t-phase HfO₂ (P42/nmc) with 6.25% Al (cation-site basis) and 1.56% compensating O vacancies (O-site basis), clamped to the polar phase's (111) plane at -1% biaxial strain, in its own lowest orientation, one quasi-random Hf30Al2O63 cell / DFT (r2SCAN) (remark: not checked against measurements; the tetragonal cell is distorted, and is tetragonal only on average) / shortest axis of the pseudocubic unit cell: 5.054 Å / intermediate-length cell edge in the pseudocubic setting: 5.056 Å / longest edge of the pseudocubic cell: 5.199 Å
gas-phase abstraction Co(tmeda)Cl2 + CH3 → Co(CH3N(CH3)CH2CHN(CH3)CH3)Cl2 + CH4, tmeda: tetramethylethylenediamine / r2SCAN-D4//ωB97X-D3(BJ) (remark: the same calculation in ωB97M-V missed its lab check on activation energies; spin-contaminated) / ΔH‡(298 K) relative to separated reactants on the triplet surface: 21.2 kJ mol⁻¹
glassy Ga₂O₃, O atom (bonded to 3 Ga at 1.83 to 1.95 Å), defect-free, quenched sample 4 / r2SCAN with semicore states (remark: such values missed their lab check; a learned potential made the glass) / oxygen-17 quadrupolar coupling C_Q: 6.90 MHz
gas-phase dissociative electron attachment e⁻ + B(CH2SiMe3)Cl2 → B(CH2SiMe3)Cl + Cl⁻ / r2SCAN-D4//ωB97X-D3(BJ) (remark: not checked against measurements) / thermodynamic threshold energy at 0 K: 1.51 eV
the reaction SiH3Cl* → SiH2Cl* + H* on Si-terminated CoSi2(111) / harmonic transition-state theory on optB88-vdW//rev-vdW-DF2 (remark: the same calculation in rev-vdW-DF2 missed its lab check on barriers; DFT didn't follow the whole path) / log10 of the rate constant of the forward reaction in s⁻¹ at 200 °C: 8.8 / log10 of the rate constant of the forward reaction in s⁻¹ at 300 °C: 9.5 / log10 of the rate constant of the forward reaction in s⁻¹ at 400 °C: 10.0 / 300 °C reverse rate constant per site at unit coverages, log10(k/s⁻¹): 2.8 / log10 of the fraction of gas-phase collisions with the surface that lead to reaction at 300 °C: -2.6
monoclinic zirconium(IV) oxide, native O interstitial, charge +1, spin 1/2, about C1 symmetry, nucleus: Zr with 7 O at 2.07 to 2.27 Å, 3.25 Å from the atom with the most spin / PBEsol on HSE06 geometries (remark: this charge is never the stable one; the isotropic part lacks core polarization) / axial hyperfine parameter b of ⁹¹Zr (defined by A∥ = a + 2b): -0.56 MHz
dicobalt hexacarbonyl tert-butylacetylene adsorbed on Si(100)-(2×1), with one Cl on each dimer atom, coverage 0.42 per nm², intact / r2SCAN+rVV10 / d_min(H_ads···Cl_surf), nonbonded: 2.81 Å
gaseous Ru(acac)(CO), name: (acetylacetonato)(carbonyl)ruthenium / ωB97M-V//ωB97X-D3(BJ) (remark: not checked against measurements; a ground state's spin is unsure; not a one-electron transition, so may not be a spectrum's first strong band) / vertical electron detachment energy of the anion: 1.64 eV